First-principles data

Formula; Space group; Case; Method; Remark; Result
TiCr5; C2/m; -0.8% biaxial strain in the (010) plane; WC; -; "average DOS within approximately ±0.2 eV of the Fermi level 0.640 states/eV per atom; elastic strain energy 1.567 meV atom⁻¹; average in-plane stress (tensile positive) -2.704 GPa"
lithium magnesium titanium selenide (Li₂MgTiSe₄); I4̄, No. 82; -; DFT-HSE06; without LO-TO splitting; highest-frequency Γ mode without LO–TO splitting 351 cm^-1
MgPb₄Se₄S; Immm, No. 71; -; DFT-r2SCAN; doubtful: the cell and its end members may not have kept one structure; ΔE_mix vs. Immm MgPb₄S₅ and Immm MgPb₄Se₅ 1.474 meV atom⁻¹
barium strontium calcium arsenide (Ba₂SrCa₃As₆); R32, No. 155; -; PET-MAD-S 1.6+D3(BJ) (machine-learned potential); -; ΔEf -1.31 eV atom⁻¹
In₄NP₂As; R3m, No. 160; -; GFN1-xTB (tight binding); -; "elastic stiffness c44 9.00 GPa; Poisson's ratio νH in the Hill approximation 0.380; empirical Vickers hardness estimate 2.397 GPa; longitudinal wave velocity of the polycrystalline aggregate 3.977 km/s; polycrystalline transverse sound velocity 1.750 km/s; ΘD (elastic) 202.7 K"
Nb2MoRh; Fm-3m; -; DFT-r2SCAN; -; theoretical energy gap 0.00 eV
intermetallic KNaMg₂Bi₂; P4mm, No. 99; -; PET-MAD-S 1.6 (machine-learned potential); -; bulk modulus K 23 GPa
intermetallic Nb₃W₂Mo₂; R3̄m, No. 166; -; PET-OMAD-S (machine-learned potential); -; "VRH shear modulus G 72.94 GPa; aggregate Young's modulus Y (VRH) 197.1 GPa; elastic stiffness c11 313.8 GPa; elastic stiffness c12 170.4 GPa; elastic stiffness c13 179.6 GPa; elastic stiffness c33 301.8 GPa"
intermetallic HfTaWMo; Pmmm, No. 47; -; DFT-r2SCAN; -; cell volume per atom 17.4 Å^3/atom
intermetallic Nb₆MoSn; Pm3̄, No. 200; -; MS1; doubtful; average DOS within approximately ±0.2 eV of the Fermi level 0.628 states/eV per atom
B2NP; Pmc21; -; DFT-HSE06; -; theoretical energy gap 1.86 eV
Rb₂HfCl₂Br₄; C2/m, No. 12; -; HISS; -; theoretical energy gap 4.96 eV